DFT results

We ran r2SCAN on Ru₅Zr₂HfB₂ in P4/mbm and found that its ρλ along the worst axis is 17.3 ×10⁻¹⁶ Ω m².